{"formula": "the reaction CHCCCHCCO* → CHCCCHC* + CO* on Ir(100)", "xc": "harmonic transition-state theory on RPBE//rev-vdW-DF2", "log10(k_f/s⁻¹) at 200 °C": 7.7, "log10(k_f/s⁻¹) at 300 °C": 8.7, "log10(k_f/s⁻¹) at 400 °C": 9.5, "log10 of the reverse reaction rate per site in s⁻¹ at unit coverages and 300 °C": 3.3}